Simulation summary

Task: estimate the B2GP-PLYP-D3(BJ)//ωB97X-D3(BJ) result for the gas-phase ion-pair formation e⁻ + Co(NH2)(chd) → Co(NH2)⁻ + chd⁺ + e⁻ (chd: 1,3-cyclohexadiene) (remark: not checked against measurements; a ground state's spin is unsure; spin-contaminated).
Answer: thermodynamic threshold (T = 0 K) 8.76 eV

Q: What does rev-vdW-DF2 give for SiCl2SiCl3 adsorbed on Si-terminated NbSi2(10-12) (remark: this method missed its lab check)?
A: The E_form (ref. HCl(g), SiH4(g), H2(g)) is -5.17 eV.